Calculated properties

With LDA, we obtain for neutral Pd_i in palladium sulfide PdS2 in Pbca, No. 61 (24-atom supercell, S-rich conditions) a ΔEf of 2.37 eV.

With MACE-MPA-0 (machine-learned potential), we obtain for neutral Al_Zn in zinc gallium aluminum oxide Zn2Ga3AlO8 in R-3m, No. 166 (28-atom simulation cell, with respect to the elemental phases) a ΔEf of -2.55 eV.

With SevenNet-l3i5 (machine-learned potential), we obtain for a neutral Ge-on-Si antisite in SnGeSiN4 in P21/m (28-atom cell, from the pure elements) a ΔEf of 2.15 eV.

With PBEsol, we obtain for a neutral Bi vacancy in rhombohedral BiFeO3 in R3c (30-atom cell, from the pure elements) (remark: doubtful: it includes the strain energy of another functional's geometry) a ΔEf of 3.98 eV.

Calculations on a neutral O interstitial in Zr2CO in P4/mmm (32-atom cell, from the pure elements) with PBEsol yield a ΔEf of -1.52 eV.

Calculations on neutral P_C in Mo3Ti3C2P4 in P-3m1, No. 164 (48-atom simulation cell, with respect to the elemental phases) with r²SCAN yield a ΔEf of -0.63 eV.

With MACE-MPA-0 (machine-learned potential), we obtain for a neutral O interstitial in MgInAlO4 in R3m (28-atom cell, from the pure elements) a ΔEf of 1.52 eV.

Calculations on neutral Sn_Ge (next to 1 Ge and 3 Sn) in Sn2GeSi in P3m1, No. 156 (32-atom simulation cell, with respect to the elemental phases) with LDA (remark: doubtful: it includes the strain energy of another functional's geometry) yield a ΔEf of 0.14 eV.

Calculations on neutral Si_i in scandium platinum silicide Sc2Pt3Si2 in Pbam, No. 55 (28-atom simulation cell, with respect to the elemental phases) with WC (remark: doubtful: it includes the strain energy of another functional's geometry) yield a ΔEf of 2.45 eV.

With LDA, we obtain for neutral V_Ag (next to 8 Ag, 1 Bi, 1 Ga and 2 In) in Ag-In-Ga-Bi compound Ag9InGaBi in P3, No. 143 (36-atom simulation cell, with respect to the elemental phases) (remark: doubtful: it includes the strain energy of another functional's geometry) a ΔEf of 0.84 eV.

Calculations on neutral V_S in In2CS in P3m1, No. 156 (36-atom simulation cell, with respect to the elemental phases) with MACE-MPA-0 (machine-learned potential) yield a ΔEf of 1.58 eV.

Calculations on a neutral Ga vacancy (site 2 of 2) in InGa2Al2N5 in R3m (30-atom cell, from the pure elements) with MACE-MPA-0 (machine-learned potential) yield a ΔEf of 6.69 eV.

Calculations on neutral Al_As (next to 4 Ga) in gallium aluminum arsenide Ga2AlAs3 in P3m1, No. 156 (24-atom simulation cell, with respect to the elemental phases) with r²SCAN (remark: doubtful: it includes the strain energy of another functional's geometry) yield a ΔEf of 2.50 eV.

With SevenNet-l3i5 (machine-learned potential), we obtain for neutral Te_Se (site 2 of 2) in Cd3SeTe2 in P3m1, No. 156 (36-atom simulation cell, with respect to the elemental phases) a ΔEf of 0.26 eV.

Calculations on a neutral Hf vacancy in C14 HfAl2 in P63/mmc (36-atom cell, Al-rich) with PBEsol (remark: doubtful: it includes the strain energy of another functional's geometry) yield a ΔEf of 1.74 eV.

With PBE, we obtain for neutral Ni_Zr in AuBe5-type Ni5Zr in F-43m, No. 216 (24-atom supercell, Zr-rich conditions) a ΔEf of 3.99 eV.

With r²SCAN, we obtain for neutral V_Ru (site 2 of 2) in ruthenium iridium oxide Ru3IrO8 in C2/m, No. 12 (24-atom simulation cell, with respect to the elemental phases) (remark: doubtful: it includes the strain energy of another functional's geometry) a ΔEf of 4.91 eV.

Calculations on neutral Mo_Ti in titanium molybdenum silicide TiMoSi2 in Pmn21, No. 31 (32-atom simulation cell, with respect to the elemental phases) with PET-OMAD-S (machine-learned potential) yield a ΔEf of 1.05 eV.

With PBEsol, we obtain for neutral V_O in cubic perovskite SrSiO3 (40-atom simulation cell, with respect to the elemental phases) a ΔEf of 5.94 eV.

Calculations on neutral V_Hf in Hf in Fm-3m, No. 225 (27-atom simulation cell, with respect to the elemental phases) with PBEsol yield a ΔEf of 2.17 eV. Experimentally, Hf (α (hcp), P63/mmc) has a vacancy formation energy of 2.45 eV.

Calculations on a neutral Nb vacancy in β-Nb2N in P-31m (27-atom cell, N-rich) with LDA (remark: doubtful: it includes the strain energy of another functional's geometry) yield a ΔEf of 1.41 eV.

Calculations on neutral V_Si (site 1 of 5) in tin silicide SnSi13 in R3, No. 146 (42-atom supercell, Si-rich conditions) with r²SCAN (remark: doubtful) yield a ΔEf of 3.19 eV.

With PBE, we obtain for neutral V_In in cadmium indium aluminum oxide CdInAlO4 in R3m, No. 160 (28-atom simulation cell, with respect to the elemental phases) a ΔEf of 8.01 eV.

Calculations on neutral V_Ni (site 4 of 4) in titanium cobalt nickel silicide Ti3CoNi4Si4 in Pm, No. 6 (24-atom simulation cell, with respect to the elemental phases) with r²SCAN (remark: doubtful: it includes the strain energy of another functional's geometry) yield a ΔEf of 2.46 eV.

Calculations on neutral Li_i in Ga3AsSb2 in I-4m2, No. 119 (30-atom simulation cell, with respect to the elemental phases) with PET-MAD-S 1.6+D3(BJ) (machine-learned potential) yield a ΔEf of -0.56 eV.

Calculations on neutral V_As (site 3 of 6) in indium gallium aluminum arsenide InGa2Al3As6 in Pm, No. 6 (24-atom simulation cell, with respect to the elemental phases) with PBEsol (remark: doubtful) yield a ΔEf of 2.78 eV.

Calculations on neutral V_Te (site 1 of 2) in Cd6SSe3Te2 in P3m1, No. 156 (36-atom simulation cell, with respect to the elemental phases) with LDA (remark: doubtful: it includes the strain energy of another functional's geometry) yield a ΔEf of 2.93 eV.

With PET-OMat-S+D3(BJ) (machine-learned potential), we obtain for neutral V_Mg in magnesium mercury telluride MgHgTe2 in R3m, No. 160 (28-atom simulation cell, with respect to the elemental phases) a ΔEf of 3.07 eV.

With LDA, we obtain for neutral Y_i in yttrium scandium indium nitride Y2ScInN4 in I4/mmm, No. 139 (32-atom simulation cell, with respect to the elemental phases) (remark: doubtful: it includes the strain energy of another functional's geometry) a ΔEf of 4.77 eV.

Calculations on a neutral H interstitial in ZnO in F-43m (32-atom cell, O-rich) with PBE+D3 (remark: doubtful: it includes the strain energy of another functional's geometry) yield a ΔEf of 0.85 eV.

Calculations on a neutral In vacancy (next to 3 P and 1 Sb) in In2PSb in P3m1 (36-atom cell, from the pure elements) with vdW-DF-cx (remark: doubtful: it includes the strain energy of another functional's geometry) yield a ΔEf of 2.60 eV.

With SevenNet-0 (machine-learned potential), we obtain for neutral O_i in gallium aluminum oxide Ga3AlO6 in Cm, No. 8 (30-atom simulation cell, with respect to the elemental phases) a ΔEf of 2.10 eV.